Computed values

* Mo4ReS8Se2 [Cm], atomically thin sheet, number of layers: 1: HSE06+D3(BJ) WF 4.07 eV
* (11-20)-oriented ordered Sc0.25In0.5Al0.25N surface [R3m], 4.7 Å thick layer: r2SCAN average nearest-neighbour interatomic distance 2.076 Å, geometric slab thickness excluding atomic radii 3.426 Å, shortest nearest-neighbor distance 1.917 Å
* pyrite-type N2Pd, point defect As_Pd, site fraction 1/16: PBEsol (remark: doubtful) substitutional energy 1.29 eV
* MoRh6Sn [P4/mmm]: r2SCAN electronic DOS in a window of about ±0.4 eV centered on the Fermi energy 0.671 states/eV per atom
* CePdCd intermetallic [P-62m]: MS-B86bl calculated VBM–CBM gap 0.00 eV
* V2Pt3Pd intermetallic [Cmmm], (010) facet, 11.4 Å thick layer: r2SCAN (remark: doubtful) WF 4.93 eV
* TiMo8 intermetallic [I4/mmm]: PET-OMat-S (machine-learned potential) enthalpy of formation -0.08 eV per atom
* TiTaNb2C3 (titanium tantalum niobium carbide) [R3m], (11-20) facet, 7.8 Å thick layer: HSE03 (remark: doubtful: it includes the strain energy of another functional's geometry) surface energy γ 3.50 J m-2
* Co2PdNi2 intermetallic [R-3m]: PBEsol net magnetic moment μ 0.97 μ_B/atom
* B3Ca4LiN6 [Im-3m], point defect Ge_B, site fraction 1/6: LDA calculated HOMO-LUMO gap 0.109 eV
* MoP2 (molybdenum phosphide) [Cmc21], point defect In_Mo, with 25% indium: WC electronic DOS in a window of about ±0.4 eV centered on the Fermi energy 0.294 states/eV per atom
* MgP4 [P-1], As substituting for P (4-fold site), 1 in 24: PBEsol calculated largest spacing between adjacent energy levels near the Fermi level 0.315 eV, calculated HOMO-LUMO gap 0.315 eV
* Cu2SSe2Si [Cmc21]: PBEsol CBM effective mass 0.13 m_0
* Ta5VSn2 intermetallic [P-4m2], point defect In_Sn, site fraction 1/8: r2SCAN electronic DOS in a window of about ±0.4 eV centered on the Fermi energy 1.045 states/eV per atom
* Ta4NbW intermetallic [P4/mmm], (110) facet, 9.2 Å thick layer: TM (remark: doubtful) electronic DOS in a window of about ±0.2 eV centered on the Fermi energy 1.065 states/eV per atom
* Zr4AlN3 (zirconium aluminum nitride) [P63/mmc], point defect Al_N⁰ (site 2 of 2), 48 atoms/cell: r2SCAN average nearest-neighbor outward relaxation at the defect site 0.205 Å, maximum atomic displacement in the host lattice 0.321 Å
* Y3RuAl3Sn2 [P-62m]: HSE06 calculated VBM–CBM gap 0.00 eV
* Sr3As2 (strontium arsenide) [Immm]: LDA enthalpy of formation -1.13 eV per atom [experiment: Sr3As2 (phase not stated): formation enthalpy = -147.3 kcal/mol (298 K)]
* Sr2MnCu3As4 (strontium manganese copper arsenide) [P-4m2]: r2SCAN (remark: not the ground state) electronic DOS in a window of about ±0.4 eV centered on the Fermi energy 0.208 states/eV per atom, spin polarization around the Fermi energy 17.00 %, largest single-site spin moment (m_max) 4.248 μB
* Ta2WCu intermetallic [P4/mmm], (110) facet, 4.6 Å thick layer: r2SCAN WF 4.59 eV
* PbCdSe2 [R3m], neutral Cd vacancy, 28-atom cell, from the pure elements: HSE06 (remark: doubtful: it includes the strain energy of another functional's geometry) formation enthalpy 3.55 eV
* Ta2V2C3 (tantalum vanadium carbide) [P-1]: PBEsol atomic volume 11.1 A^3/atom
* Pt4Ni3Al2 [C2/m], Co substituting for Pt (next to 4 Al, 4 Ni and 4 Pt), 1 in 16: HSE06 (remark: doubtful: it relaxed to a cell whose proportions differ from the given one's by over 8%) electronic DOS in a window of about ±0.4 eV centered on the Fermi energy 0.253 states/eV per atom, spin polarization around the Fermi energy -13.14 %, total magnetization of the cell 14.37 μB, largest single-site spin moment (m_max) 1.870 μB
* BaGaAl intermetallic [P4/nmm], (100) facet, 8.9 Å thick layer: MACE-MPA-0 (machine-learned potential) surface energy γ 0.51 J m-2